Computed values

tantalum manganese carbide (Ta3Mn3C) in P-31m | r²SCAN | formation energy -0.1 eV per atom
thallium silver lead fluoride (TlAgPb2F6) in P3m1 | r²SCAN | formation energy -2.1 eV per atom